Simulation summary

At the anisotropic Eliashberg theory in r²SCAN level, rhombohedral Zn3GaAl3 (space group R-3) (spin-orbit: if heavy) shows an anisotropic Eliashberg Tc with the r2SCAN functional (incl. SOC correction, if any) of 2.2 K. According to Boltzmann transport at a constant relaxation time (r²SCAN's bands fitted to HSE06's, with spin-orbit coupling), LaCo4Sn3Sb9 (space group R3) (temperature: 300, bands: hse06, doping: 19) has an n-type Seebeck coefficient S (10¹⁹ cm⁻³, 300 K, CRTA) of -378 uV/K, a m*_cond (10¹⁹ electrons/cm³, 300 K) of 0.50 mₑ, an n-type complexity factor Nv*K* at 300 K and n = 10¹⁹ cm⁻³ of 7.3, an n-type PF_max (300 K, τ = 10 fs) of 32.0 μW/(cm K²), a best-axis power factor S²σ at optimal electron doping at 300 K for a relaxation time of 10 fs of 34.1 μW/(cm K²) and a ratio of the maximum n-type power factor along the best axis to the worst-axis power factor at the same carrier concentration and 300 K of 1.1. According to HSE06, tetragonal CdSiSb2 (space group I-42d) has a theoretical VBM–CBM gap of 0.94 eV. According to r2SCAN, trigonal V2Mo (space group P-3m1) has a room-temperature resistivity of 17.4 μΩ-cm.